Simulation summary

We ran DD-r2SCAN on a carbon-on-oxygen substitution in o-HfO2 (Pca2_1) (at the O site with 4 Hf neighbors (average distance 2.18 Å), spin moment 1 μB in the +3 charge state and 0 μB in the +2 charge state) (remark: it has rearranged away from the named sites; such barriers missed their lab check, and real ones can be far lower) and found that its classical capture barrier from the configuration-coordinate curves (electron capture at charge +3) is 1.39 eV, its Marcus capture barrier (electron capture at charge +3) is 1.03 eV, its classical capture barrier from the configuration-coordinate curves (hole capture at charge +2) is 0.96 eV and its Marcus capture barrier (hole capture at charge +2) is 0.95 eV.
When an iridium-on-zirconium substitution in monoclinic ZrO2 (μ_tot(q = -2) = 1 μB, μ_tot(q = -3) = 0 μB) is calculated with hybrid DFT (HSE06) (remark: one charge is never the lowest (negative U); such barriers missed their lab check, and real ones can be far lower), the classical capture barrier from the configuration-coordinate curves (electron capture at charge -2) is 0.06 eV and the Marcus capture barrier (electron capture at charge -2) is 0.07 eV.
When an antimony-on-gallium substitution in monoclinic Ga2O3 (at the Ga site with 6 O neighbors (average distance 2.00 Å), spin moment 0 μB in the +2 charge state and 1 μB in the +1 charge state) is calculated with HISS (remark: one charge is never the lowest (negative U); from an extrapolated curve; such barriers missed their lab check, and real ones can be far lower), the classical capture barrier from the configuration-coordinate curves (electron capture at charge +2) is 0.08 eV and the Marcus capture barrier (electron capture at charge +2) is 0.10 eV.
When the oxygen-oxygen pair (O(i)–O(i)) in InGaZnO4 (P2/m) (cation-ordered structure, total magnetic moment 1 μB for q = -1 and 0 μB for q = -2) is calculated with hybrid DFT (HSE06) (remark: one charge is never the lowest (negative U); the pair isn't bound at some charges; such barriers missed their lab check, and real ones can be far lower), the classical capture barrier from the configuration-coordinate curves (electron capture at charge -1) is 0.02 eV, the Marcus capture barrier (electron capture at charge -1) is 0.01 eV and the Marcus capture barrier (hole capture at charge -2) is 0.15 eV.